Computed values

[transition-state theory on HSE06-D3(BJ)//r²SCAN+rVV10] amorphous SiO₂ with 4.1 OH per 100 Å² of surface, reaction O-H* + Ru(dmbd)(CO)3 → O-Ru(CO)3(dmbd·H)* (Ru(dmbd)(CO)3 = tricarbonyl(2,3-dimethylbutadiene)ruthenium) at a full inhibitor layer of butylphosphonic acid (bound by BuPO3H2 + OH* → PC4H10O3* + H2O; 3.4 per nm²), less one molecule per cell,, 1.45 nm² cell, gas at 10 Pa (remark: not checked against measurements; an unconfirmed saddle; one patch of a glass that a learned potential made; the product can fall back, so it assumes a further step that takes 1 s; the slab has a lower form; with estimated vibrations): log10(r_net / s⁻¹) per site at 150 °C, competing reactions neglected = -18.4, log10(r_net / s⁻¹) per site at 250 °C, competing reactions neglected = -17.6, log10(r_net / s⁻¹) per site at 350 °C, competing reactions neglected = -17.0